Computed values

Lu3As2Bi in P-3m1, #164
functional: PBEsol
elastic constant C33: 123.8 GPa
elastic constant C44: 66.09 GPa
Poisson's ratio from the Hill-averaged bulk and shear moduli: 0.253
polycrystalline longitudinal sound velocity: 3.702 km/s
transverse sound velocity vt of the polycrystalline aggregate: 2.130 km/s
Debye characteristic temperature from elastic data: 243.8 K